{"formula": "Si(110), with one H on each top Si atom", "case": "Si2H6 adsorbed, 1.25 nm² cell", "xc": "ωB97M-V//r²SCAN+rVV10", "remark": "not checked against measurements", "molecular adsorption energy (negative if bound) [eV]": -0.30}
{"formula": "gas-phase reaction TiF4(NHMe2) → TiF4 + HNMe2", "xc": "ωB97M(2)//PBE0-D3(BJ)", "remark": "not checked against measurements", "bond dissociation enthalpy at 298 K [kJ/mol]": 94.7}
{"formula": "orthorhombic Sb2Se3", "case": "Er_Sb, on the 4c site with 6 Se neighbours at a mean 2.95 Å", "xc": "r²SCAN+rVV10 with HSE06 band edges", "zero phonon line (electron capture at charge +2) [eV]": 0.84, "relaxation energy (electron capture at charge +2) [eV]": 0.96, "mean phonon energy (electron capture at charge +2) [meV]": 9, "lower bound on the Huang Rhys factor (electron capture at charge +2)": 101.6, "classical barrier to nonradiative capture (electron capture at charge +2) [eV]": 0.00}
{"formula": "scandium rhodium silicide ScRhSi2", "sg": "Pnma", "case": "r2SCAN structure, axes b < a < c", "xc": "r²SCAN+SOC", "product ρλ of resistivity and mean free path (constant mean free path, along a) [×10⁻¹⁶ Ω m²]": 40.1, "product ρλ of resistivity and mean free path (constant mean free path, along b) [×10⁻¹⁶ Ω m²]": 23.2, "product ρλ of resistivity and mean free path (constant mean free path, along c) [×10⁻¹⁶ Ω m²]": 130, "product ρλ of resistivity and mean free path (constant mean free path, from the conductivity's mean over directions) [×10⁻¹⁶ Ω m²]": 39.7}
{"formula": "self-supporting (100)-cut sheet of tetragonal anatase (I41/amd) TiO2 made up of 8 layers of cations", "case": "2×1 cell, with 7 HF taken up on each face per 72 Å² cell", "xc": "PBEsol on r²SCAN+rVV10 geometries", "remark": "not checked against measurements; some molecules are loosely bound and turn easily; sensitive to the arrangement of H", "magnitude of the difference between its faces' vacuum levels [eV]": 0.00}
{"formula": "4H-SiC", "sg": "P63mc", "case": "Pt on C's site, 4H polytype, quasi-cubic (k) C site, charge +2", "xc": "r2SCAN", "distance from Pt to Si (the 3 nearest Si) [Å]": 2.25, "stretching force constant between Pt and Si (the 3 nearest Si) [eV/Å²]": 13.7, "distance from Pt to Si (the 4th nearest Si) [Å]": 2.33, "stretching force constant between Pt and Si (the 4th nearest Si) [eV/Å²]": 10.0}
{"formula": "acetic acid adsorbed on bare amorphous InGaZnO4", "case": "coverage 0.86 per nm², intact", "xc": "r²SCAN+rVV10", "remark": "one small patch, and a learned potential made the glass; at best metastable, as a reacted form is lower in r2SCAN+rVV10", "deformation energy of the surface [eV]": 0.34, "deformation energy of the adsorbate [eV]": 0.62, "interaction energy of the deformed adsorbate and surface [eV]": -2.73, "nonlocal dispersion term of the adsorption energy [eV]": -0.25}
{"formula": "zinc-blende SiGe", "case": "nearest-neighbor H_i–B_Ge pair, an ordered alloy, charge 0, C3v symmetry, local vibrational mode: the 4th highest of 6, a bend or wag of H across its bonds to B and Si, 2-fold degenerate", "xc": "r2SCAN", "harmonic wavenumber [cm-1]": 463}
{"formula": "vacuum-separated HfO2 (101) slab containing 8 cation planes and constructed from the non-centrosymmetric orthorhombic structure (space group Pca2_1)", "case": "polar axis c, at +3% biaxial strain, with 1 × (OH⁻ added on the positive face and H⁺ added on the negative face) per 39 Å² cell", "xc": "r²SCAN on r²SCAN+rVV10 geometries", "remark": "not checked against measurements; sensitive to the arrangement of H", "vacuum level at the polarization's positive face minus that at its negative face [eV]": 1.76}
{"formula": "nucleophilic cleavage of the Ge–O bond in Ge(OH)3-OH by aqueous F⁻", "case": "3 further explicit waters, etchant at 1 mol/L, associative path", "xc": "ωB97M-V/SMD//B3LYP-D4", "remark": "this method missed its lab check", "Gibbs energy of the reactant complex relative to the separated reactants (25 °C) [kJ/mol]": 16.6, "Gibbs energy of the first transition state relative to the separated reactants (Ge-F forms, 25 °C) [kJ/mol]": 25.2, "Gibbs energy of the first intermediate relative to the separated reactants (adduct, 25 °C) [kJ/mol]": 9.8, "Gibbs energy of the second intermediate relative to the separated reactants (adduct, 25 °C) [kJ/mol]": 68.4, "Gibbs energy of the third transition state relative to the separated reactants (Ge-O breaks and H transfer, 25 °C) [kJ/mol]": 69.5, "Gibbs energy of the product complex relative to the separated reactants (25 °C) [kJ/mol]": 9.5}
{"formula": "MnP-type NiSi", "sg": "Pnma", "case": "B migration by the interstitial mechanism, path: the lowest for long-range travel along one line", "xc": "RPBE", "remark": "a rival form or path lies close; not checked against measurements", "lowest principal value of the saddle's elastic dipole less the ground state's orientation average (positive if it expands the crystal) [eV]": -4.1, "middle principal value of the saddle's elastic dipole less the ground state's orientation average (positive if it expands the crystal) [eV]": 4.6, "highest principal value of the saddle's elastic dipole less the ground state's orientation average (positive if it expands the crystal) [eV]": 12.0}
{"formula": "CNH* → NH* + C* on Al-terminated Al3Ta(110)", "xc": "RPBE//rev-vdW-DF2", "activation barrier from the adsorbed reactant [eV]": 0.90}
{"formula": "CF2/hexagonal La2O3(0001) (clean)", "case": "coverage 0.83 per nm², intact", "xc": "r²SCAN+rVV10", "remark": "at best metastable, as a reacted form is lower in r2SCAN+rVV10", "shortest bond from adsorbate F to surface La [Å]": 2.69, "shortest bond from adsorbate C to surface La [Å]": 2.63, "shortest bond from adsorbate C to surface O [Å]": 1.36, "largest change in C-F bond length on adsorption [Å]": 0.160}
{"formula": "gaseous Fe(CO)(NO)⁺", "case": "triplet, cation of: carbonyl(nitrosyl)iron", "xc": "ωB97X-D3(BJ)", "remark": "a ground state's spin is unsure", "zero-point energy [eV]": 0.380, "lowest harmonic wavenumber [cm-1]": 52, "highest harmonic wavenumber [cm-1]": 2334}
{"formula": "2H-MoTe2 (P63/mmc) with Nb on 3.12% of the Mo sites (4.1×10²⁰ cm⁻³)", "case": "bulk layered crystal, periodic array of neutral dopants, at the undoped r2SCAN+rVV10 lattice, no spin-orbit coupling", "xc": "TASK on r²SCAN+rVV10 geometries", "remark": "not checked against measurements", "energy of the conduction valley at K relative to the band edge (undoped host) [eV]": 0.027, "change on doping in the energy of the conduction valley at K relative to the band edge [eV]": 0.007, "depth of the valence valley at K below the valence band edge (undoped host) [eV]": 0.038, "change on doping in the depth of the valence valley at K below the valence band edge [eV]": -0.020}
{"formula": "hydrogenated amorphous silicon carbide (SiC:H) with 42% H (modelled as Si40C44H60)", "case": "reaction Si-C + HF → Si-F + H-C of one molecule with one Si-C bond, at one 1.9 Å bond picked for a low transition state, with the attacked Si bonded to 4 C, and the leaving C to 4 Si at angles of 84°, 104° and 136° to the bond", "xc": "PBE0-D3(BJ) on r²SCAN+rVV10 geometries", "remark": "barely checked against measurements; the glass is a bond-switching model; probably about 0.2 eV too low, to judge by coupled cluster on molecules", "transition-state energy (relative to the free gas and the empty glass) [eV]": 0.72, "activation barrier (from the molecule's lowest state beside the bond) [eV]": 1.09}